{"compound": "hydroxylated monoclinic ZrO₂ (1̄11) facet with 4.5 μ-OH groups per nm²", "system": "surface Zr atom (bonded to 6 O, and to S of the adsorbate; 1.6 Å below the adsorbate-free surface's top heavy atom) beside intact adsorbed PhSH, surface coverage 0.75 nm⁻²", "method": "PBEsol ΔSCF on r2SCAN+rVV10 geometries", "remark": "its lab check passed, but had no case like this; its calibration, in a metal, may not carry over; at best metastable, as a reacted form is lower; less sure for a transition metal in a compound", "EB(Zr 3d5/2) (adsorbate-free surface E_vac = 0, calibrated to one experimental line) [eV]": 185.50}